First-principles data

[r2SCAN+rVV10] Y2BiO2 (space group I4/mmm, no. 139): formation energy per atom = -2.99 eV atom⁻¹
[r2SCANh] PbBiZrNbO7 (space group P41, no. 76): formation energy per atom = -2.48 eV atom⁻¹